amorphous InGaZnO4 (cooled at 3 K/ps), O atom (bonded to 1 In, 2 Ga and 1 Zn; 2.73 Å from the defect) at an O vacancy (charge +2; the missing O was bonded to 2 Ga and 1 Zn; nearest metals Ga at 1.9 Å, Ga at 2.0 Å, Zn at 2.7 Å, Zn at 2.8 Å and Zn at 3.2 Å) | r2SCAN (remark: such values missed their lab check; a learned potential made the glass) | quadrupole coupling C_Q of ¹⁷O: 2.22 MHz | field-gradient asymmetry η: 0.69